According to HSE, orthorhombic Y₂Mo₃O₁₂ [Pba2, orthorhombic] has a computed electronic band gap of 5.03 eV. Measurements on Y2Mo3O12 (phase not stated) find an optical gap of 4.1 eV (undoped, sol-gel sample, absorbs water, optical absorption).

According to HSE, monoclinic KNdW₂O₈ [C2/m, monoclinic] (remark: 4f levels left out) has a computed electronic band gap of 5.17 eV.